Computed values

According to LAK on r²SCAN geometries, a hydroxyl's H at interstitial H (charge +1) in amorphous InGaO_x (In/Ga = 1/5) (remark: such values missed their lab check, which had only other elements; a learned potential made the glass; some sites include a lasting rearrangement of the glass) has a magnitude of the ²H NQCC C_Q, 9-site average for O–H groups bound through O to 1 In and 1 Ga of 0.205 MHz and a magnitude of the ²H NQCC C_Q, 4-site average for O–H groups bound through O to 1 In and 2 Ga of 0.211 MHz. At the r2SCAN level, an H on metal at interstitial H (charge -1) in amorphous InGaZnO_x (In/Ga/Zn molar ratio 3/1/1) (remark: such values missed their lab check, which had only other elements; a learned potential made the glass; some sites aren't minima in HSE06; some sites include a lasting rearrangement of the glass; most sites probably have a lower form) shows a mean magnitude of the ²H quadrupolar coupling constant C_Q over 32 sites of 0.054 MHz, a smallest absolute ²H quadrupole coupling constant C_Q among 32 sites of 0.027 MHz, a maximum magnitude of the ²H quadrupolar coupling constant C_Q over 32 sites of 0.103 MHz, a 1σ spread in the magnitude of C_Q(²H) across 32 sites of 0.017 MHz, a site-averaged ²H quadrupolar coupling magnitude abs(C_Q) over 14 sites bonded to 2 In of 0.045 MHz and a ²H quadrupole coupling constant magnitude C_Q averaged over the 4 sites where the ²H bonds to 1 In and 1 Ga of 0.070 MHz.